crystal & space group & system & functional & result \\
\hline
hafnium tantalum nitride HfTa$_2$N & P4/nmm & - & r²SCAN & volume 15.1 Å³/atom \\
InGaAl2Sb4 & I-42m, #121 & H at an interstitial site & the study of a defect (r2SCAN, against HSE06's band edges) & defect's formation energy in mid-gap, under the growth that favours it 1.84 eV \\